Simulation summary

B3LYP predicts that scheelite-type AgTcO4 has a calculated smallest direct gap of 3.018 eV. PET-OMat-S (machine-learned potential) predicts that C5 Nb4 Ta1 (No. 187) has a lowest optical phonon at the zone centre (negative if imaginary) of 51.66 cm⁻¹. SCAN gives As2 Ga3 In3 Sb4 (No. 8) (remark: doubtful: it includes the strain energy of another functional's geometry) a formation energy of -0.19 eV/atom. PET-OMat-S (machine-learned potential) predicts that Hf2 N4 Nb1 Zr1 (No. 65) has a volume of 11.6 Å³/atom. r2SCAN meta-GGA gives Ni4 Y1 Zn1 (No. 65) (remark: doubtful: it includes the strain energy of another functional's geometry) a formation energy of -0.37 eV/atom. DFT (PBE) gives La2 O6 Pb1 Ti1 (No. 148) (remark: doubtful) a mean electron effective mass of 1.06 m_e. DFT (PBEsol) predicts that C2 Hf1 Si1 (No. 186) has a mean electron effective mass of 0.50 m_e. vdW-DF-C09 predicts that HfReS3Se (P3m1) (on the lattice of MoReS3Se) has a calculated band gap of 0.00 eV. DFT (PBEsol) predicts that Bi1 La1 O3 (No. 161) has a volume of 16.6 Å³/atom. PBE+U gives VTa2NbO8 (Pmmm) a net magnetic moment of 0.18 μB/atom. PBE+D3(BJ) gives S2 Se1 Zn3 (No. 21) a formation energy of -0.65 eV/atom. PET-OMat-S (machine-learned potential) predicts that a 2D sheet of Nb1 S2 Se2 Ta1 (uniaxial strain εxx = -1%, x ∥ shortest lattice vector) has an energy relative to the unstrained cell of 0.716 meV/atom and a uniaxial stress, positive in tension of -0.711 N/m.